Within r2SCAN, Mg2Si5N8 [Cc] (remark: signs depend on the cell's orientation) is found to have a r53 of -0.30 pm/V, a r33 of 0.25 pm/V, a r11 of 0.24 pm/V, a r21 of 0.20 pm/V, a r13 of -0.15 pm/V and a r51 of -0.14 pm/V.

Within r2SCAN+U, zinc nickel iridium oxide (ZnNi2IrO6) [R3] (T/K = 600) is found to have a lattice thermal conductivity along the a axis within a single 100 nm grain of 2.6 W/(m·K), a b-axis lattice thermal conductivity of a single 100 nm grain of 2.6 W/(m·K) and a c-axis κph within one 100 nm crystallite of 2.5 W/(m·K).